Al3Si in Pm-3m (spin-orbit: if heavy) was studied in DFT (r2SCAN), where its logarithmic mean energy of the phonons that couple in r2SCAN, with any correction for spin-orbit coupling equals 20.0 meV, its London penetration depth without defects in r2SCAN, with any correction for spin-orbit coupling equals 21 nm, its coherence length without defects in r2SCAN, with any correction for spin-orbit coupling equals 177 nm, its spread of the superconducting gap over the Fermi surface in r2SCAN, with any correction for spin-orbit coupling equals 39 % and its product of λ and the phonons' mean square energy in r2SCAN, with any correction for spin-orbit coupling equals 465 meV².
Nb$_2$SiC in P6$_3$/mmc (spin-orbit: if heavy) was studied in DFT (r2SCAN), where its logarithmic mean energy of the phonons that couple in r2SCAN, with any correction for spin-orbit coupling equals 30.2 meV, its London penetration depth without defects in r2SCAN, with any correction for spin-orbit coupling equals 53 nm, its coherence length without defects in r2SCAN, with any correction for spin-orbit coupling equals 2624 nm and its product of λ and the phonons' mean square energy in r2SCAN, with any correction for spin-orbit coupling equals 610 meV².